Calculated properties

Formula & System & Theory & Remark & Result \\
\hline
SiO2 on Si(001) under 1.5% biaxial compression & Si atom (bonded to 1 H at 1.52 Å and 4 O at 1.70 to 1.72 Å; bonded to the added H; 5.4 Å into the amorphous SiO2 from the interface) at interstitial H (charge -1; 5.1 Å into the amorphous SiO2 from the interface) in a stack & r2SCAN ΔSCF on HSE06 geometries & atoms' shifts narrowly missed their lab check; one small model of the interface; the frozen core made Si's shifts 12% too large in test molecules & Si 2p binding energy shift with respect to the same atom without the defect -2.19 eV \\
4H-SiC(11-20) with an overlayer of SiO$_{2}$ & Si atom (bonded to 3 O at 1.60 to 1.85 Å and 1 C at 1.88 Å; 2.5 Å from the defect's centre; 1.0 Å into the amorphous SiO2 from the interface) at an O vacancy (charge +2; 1.7 Å into the amorphous SiO2 from the interface) in a stack & r2SCAN ΔSCF on HSE06 geometries & atoms' shifts narrowly missed their lab check; one small model of the interface; a bond of the stack has broken; a final state kept from drawing electrons into an empty level; the frozen core made Si's shifts 12% too large in test molecules & Si 2p binding energy shift with respect to the same atom without the defect 1.82 eV \\
m-HfO$_{2}$(001)/a-SiO$_{2}$ heterostructure & Si atom (bonded to 3 O at 1.68 to 1.71 Å and 1 Hf at 2.86 Å; 1.3 Å from the defect's centre; 0.6 Å into the amorphous SiO2 from the interface) at an O vacancy (charge -1; spin moment 1 μB; 0.6 Å into the amorphous SiO2 from the interface) in a stack & r2SCAN ΔSCF on HSE06 geometries & atoms' shifts narrowly missed their lab check; one small model of the interface; the mean of any spin-split line; the frozen core made Si's shifts 12% too large in test molecules & E$_{B}$ − ⟨E$_{B}$⟩ for Si 2p (average taken inside the amorphous SiO$_{2}$ without the defect) -2.69 eV \\